Computed values

15R-SiC (R3m), -1% biaxial strain in the (0001) plane by DFT-PBEsol → computed direct gap E<sub>g</sub>,dir 3.134 eV [observed: unstrained SiC (3C, F-43m): smallest direct gap 6.0 eV (298 K)]